Calculations on a ferroelectric Pca2_1 Hf₀.₅Zr₀.₅O₂(111) film sandwiched between Ru(0001) electrodes under short-circuit conditions (6 cation planes thick, ordered alloy, hcp Ru strained to fit the film, abrupt single-domain model, polarization counted from cubic fluorite, with 1/2 H added for each outermost cation at its top interface) with r2SCAN+rVV10 (remark: not checked against measurements) yield a difference between the polarities in the two interfaces' mean electron barrier (polarized up minus down) of -0.08 eV, an energy difference between the polarities (polarized up minus down) of -0.21 J/m² and a voltage on the top electrode that makes both polarities equally stable (to first order) of 0.31 V. Calculations on a short-circuited TiN(111)/Hf₀.₅Zr₀.₅O₂(001)/TiN(111) capacitor with a polar Pca2_1 film and Ti-terminated electrodes (8 cation planes thick, ordered alloy, rock-salt TiN strained to fit the film, abrupt single-domain model, polarization counted from cubic fluorite, with 1/6 O added for each outermost cation at its top interface) with r2SCAN+rVV10 (remark: not checked against measurements; sensitive to spin) yield a difference between the polarities in the two interfaces' mean electron barrier (polarized up minus down) of 0.20 eV. Calculations on a shorted capacitor of polar (Pca21) Hf0.5Zr0.5O2 (001) between Si-ended CoSi2(001) electrodes (8 cation planes thick, ordered alloy, fluorite-type CoSi2 strained to fit the film, abrupt single-domain model, polarization counted from cubic fluorite, with 1 O removed for each outermost cation at its top interface) with RPBE on r2SCAN+rVV10 geometries (remark: not checked against measurements; the electrode is strained by up to 5.1%) yield a difference between the polarities in the two interfaces' mean electron barrier (polarized up minus down) of -0.60 eV and an energy difference between the polarities (polarized up minus down) of 0.76 J/m². Calculations on a ferroelectric Pca2_1 Hf₀.₅Zr₀.₅O₂(001) film sandwiched between W(110) electrodes under short-circuit conditions (8 cation planes thick, ordered alloy, bcc W strained to fit the film, abrupt single-domain model, polarization counted from cubic fluorite, with 1/2 O added and 1/2 H added for each outermost cation at its top interface) with LDA on r2SCAN+rVV10 geometries (remark: not checked against measurements) yield a difference between the polarities in the two interfaces' mean electron barrier (polarized up minus down) of -0.15 eV and an energy difference between the polarities (polarized up minus down) of -0.01 J/m². Calculations on a ferroelectric Pca2_1 Hf₀.₅Zr₀.₅O₂(001) film sandwiched between Mo(110) electrodes under short-circuit conditions (8 cation planes thick, ordered alloy, bcc Mo strained to fit the film, abrupt single-domain model, polarization counted from cubic fluorite, with 1 O added for each outermost cation at its top interface) with RPBE on r2SCAN+rVV10 geometries (remark: not checked against measurements) yield a difference between the polarities in the two interfaces' mean electron barrier (polarized up minus down) of -0.08 eV and an energy difference between the polarities (polarized up minus down) of -0.23 J/m². Calculations on a short-circuited thin-film capacitor of (001)-oriented P4mm PbTiO₃ contacted by the SrO planes of two SrRuO₃(001) electrodes (17 cation planes thick, ending in TiO2, cubic perovskite SrRuO3 strained to fit the film, abrupt single-domain model, with Hf in place of all the outermost cations at its top interface) with LDA on r2SCAN+rVV10 geometries (remark: not checked against measurements; sensitive to spin; a band edge is near the Fermi level in r2SCAN+rVV10, so carriers may spill into the film; carriers spilled into the film in r2SCAN+rVV10, so barriers and fields reflect a pinned band edge, not the interface) yield a difference between the polarities in the two interfaces' mean electron barrier (polarized up minus down) of 0.37 eV. With LDA on r2SCAN+rVV10 geometries, we obtain for a short-circuited Pt(111)/wurtzite Al₀.₆₇Sc₀.₃₃N(0001)/Pt(111) capacitor (8 cation planes thick, ordered alloy with zigzag chains of the rarer cation, fcc Pt strained to fit the film, single domain, with 1 N added for each outermost cation at its top interface) (remark: not checked against measurements; an interface reacted) a difference between the polarities in the two interfaces' mean electron barrier (polarized up minus down) of -0.38 eV and an energy difference between the polarities (polarized up minus down) of -1.50 J/m². Calculations on a shorted TiC/KNbO₃/TiC ferroelectric capacitor (tetragonal P4mm film, all layers (001)-oriented) (16 cation planes thick, ending in NbO2 below and KO above, rock-salt TiC strained to fit the film, abrupt single-domain model) with RPBE on r2SCAN+rVV10 geometries (remark: not checked against measurements; the electrode is strained by up to 8.1%; sensitive to the k-mesh; carriers spilled into the film in r2SCAN+rVV10, so barriers and fields reflect a pinned band edge, not the interface) yield a difference between the polarities in the two interfaces' mean electron barrier (polarized up minus down) of -0.06 eV. With RPBE on r2SCAN+rVV10 geometries, we obtain for a shorted capacitor of tetragonal (P4mm) PbTiO3 (001) between Pt(001) electrodes (17 cation planes thick, ending in PbO, fcc Pt strained to fit the film, abrupt single-domain model, with Ca in place of all the outermost cations at its top interface) (remark: not checked against measurements; carriers spilled into the film in r2SCAN+rVV10, so barriers and fields reflect a pinned band edge, not the interface) a difference between the polarities in the two interfaces' mean electron barrier (polarized up minus down) of -0.81 eV. With PBEsol on r2SCAN+rVV10 geometries, we obtain for a short-circuited thin-film capacitor of (001)-oriented P4mm BaTiO₃ contacted by the RuO₂ planes of two SrRuO₃(001) electrodes (17 cation planes thick, ending in BaO, cubic perovskite SrRuO3 strained to fit the film, abrupt single-domain model, with Sr in place of all the outermost cations at its top interface) (remark: not checked against measurements; sensitive to spin; a band edge may be pinned at the Fermi level) a difference between the polarities in the two interfaces' mean electron barrier (polarized up minus down) of -0.03 eV. Calculations on a metal–ferroelectric–metal stack (P4mm BaTiO₃ (001) film, RuAl (001) electrodes with Ru termination, short-circuited) (16 cation planes thick, ending in TiO2 below and BaO above, CsCl-type RuAl strained to fit the film, abrupt single-domain model) with r2SCAN+rVV10 (remark: not checked against measurements; the electrode is strained by up to 5.9%; carriers spilled into the film in r2SCAN+rVV10, so barriers and fields reflect a pinned band edge, not the interface) yield a difference between the polarities in the two interfaces' mean electron barrier (polarized up minus down) of 0.30 eV and a voltage on the top electrode that makes both polarities equally stable (to first order) of -0.29 V. Calculations on a short-circuited Al(111)/wurtzite Al₀.₆₇Sc₀.₃₃N(0001)/Al(111) capacitor (8 cation planes thick, ordered alloy with zigzag chains of the rarer cation, fcc Al strained to fit the film, abrupt single-domain model, with 1/3 O added for each outermost cation at its top interface) with r2SCAN+rVV10 (remark: not checked against measurements; an electrode reconstructed) yield a difference between the polarities in the two interfaces' mean electron barrier (polarized up minus down) of -0.63 eV, an energy difference between the polarities (polarized up minus down) of -0.14 J/m² and a voltage on the top electrode that makes both polarities equally stable (to first order) of 0.07 V. With RPBE on r2SCAN+rVV10 geometries, we obtain for a shorted capacitor of tetragonal (P4mm) PbTiO3 (001) between V(001) electrodes (16 cation planes thick, ending in TiO2 below and PbO above, bcc V strained to fit the film, abrupt single-domain model) (remark: not checked against measurements; the electrode is strained by up to 7.9%; carriers spilled into the film in r2SCAN+rVV10, so barriers and fields reflect a pinned band edge, not the interface; sensitive to the k-mesh) a difference between the polarities in the two interfaces' mean electron barrier (polarized up minus down) of 0.14 eV. With TASK on r2SCAN+rVV10 geometries, we obtain for the short-circuited TiN(111)/wz-Al₀.₆₇Sc₀.₃₃N(0001)/TiN(111) heterostructure with each electrode terminated by its Ti plane (8 cation planes thick, ordered alloy with zigzag chains of the rarer cation, rock-salt TiN strained to fit the film, abrupt single-domain model, with 2/3 N added for each outermost cation at its top interface) (remark: not checked against measurements; the electrode is strained by up to 5.6%; an electrode reconstructed) a difference between the polarities in the two interfaces' mean electron barrier (polarized up minus down) of -0.66 eV. Calculations on a shorted capacitor of wurtzite Al0.67Sc0.33N (0001) between Mo(110) electrodes (8 cation planes thick, ordered alloy with zigzag chains of the rarer cation, bcc Mo strained to fit the film, abrupt single-domain model, with 1 N added for each outermost cation at its top interface) with TASK on r2SCAN+rVV10 geometries (remark: not checked against measurements; an electrode reconstructed) yield a difference between the polarities in the two interfaces' mean electron barrier (polarized up minus down) of -0.16 eV. With TASK on r2SCAN+rVV10 geometries, we obtain for a shorted TiC/BaTiO₃/TiC ferroelectric capacitor (tetragonal P4mm film, all layers (001)-oriented) (16 cation planes thick, ending in TiO2 below and BaO above, rock-salt TiC strained to fit the film, abrupt single-domain model) (remark: not checked against measurements; the electrode is strained by up to 8.2%; sensitive to the k-mesh; carriers spilled into the film in r2SCAN+rVV10, so barriers and fields reflect a pinned band edge, not the interface) a difference between the polarities in the two interfaces' mean electron barrier (polarized up minus down) of 0.77 eV.